Simulation summary

Crystal; Space group; Case; Functional; Remark; Reciprocal of the direction-averaged inverse hole effective mass [m_0]
Sc3YB2N6; Cm; under biaxial strain of -2% in the (100) plane; LDA; doubtful; 1.462